Calculated properties

monoclinic PdH2S4O14 (P21/c, No. 14) / r2SCAN+rVV10 / isochoric specific heat at 298 K 0.670 J/(g K)
SrThP2S8 (P42/mbc) / r2SCAN+rVV10 / isochoric specific heat at 298 K 0.404 J/(g K)